Computed values

TaNb (Cmmm, no. 65), using the TaMo cell parameters by GGA-PBEsol (remark: without LO-TO splitting) → highest phonon wavenumber at q = 0 (without LO–TO splitting) 189 cm⁻¹
Zn2SeTe (R3m, no. 160) by DFT-LDA → cell volume per atom 24.1 Å³ per atom